DFT results

When Ti₃Ta₃Ru₈Sn₂ in Pm3̄m is calculated with r²SCAN+rVV10 (remark: the magnetic order is undecided), the largest site-resolved magnetic moment is 0.12 μ_B, the net magnetization is 0.03 T, the magnitude of the spin polarisation of the Fermi-level density of states is 18 % and the energy gain of the FM state over the most stable alternative spin configuration is 0.0 meV per magnetic atom. We ran DFT-r2SCAN on TaNi13Pd2Al4 in P42/m and found that its calculated energy band gap is 0.0 eV.